[HISS] InGa2AlAs4 (R3m): calculated band gap = 1.41 eV
[HSE] AlVO4 (C2/m): calculated band gap = 4.34 eV